First-principles data

- rutile TiO2 with 2 Sn for Ti in 8 formula units, one quasi-random cell, stress-free: HSE06 on r²SCAN+rVV10 geometries (remark: not checked against measurements) ΔE relative to 0.75 TiO$_2$ (rutile) + 0.25 SnO$_2$ (rutile) 69.7 meV per formula unit
- rutile-based superlattice of TiO$_2$ and SnO$_2$ layered parallel to the (001) plane, 3/1 cation-layer stacking, stress-free: GGA-PBEsol (remark: not checked against measurements) ΔE relative to 0.75 TiO$_2$ (rutile) + 0.25 SnO$_2$ (rutile) 73.5 meV per formula unit